formula	system	theory	remark	core-level Co 2p3/2 binding energy (from the Fermi level, calibrated to one measured line) [eV]
adsorbate-free Co (0001) facet	surface Co atom (bonded to 9 Co, and to Cl of the adsorbate; 0.1 Å above the adsorbate-free surface's top heavy atom; one of 6 alike) beside intact adsorbed MoCl5, at a coverage of 1.19/nm²	r2SCAN ΔSCF on r2SCAN+rVV10 geometries	its lab check passed, but had no case like this; its calibration, in a metal, may not carry over; at best metastable, as a reacted form is lower; about the mean of a spin-split line	778.22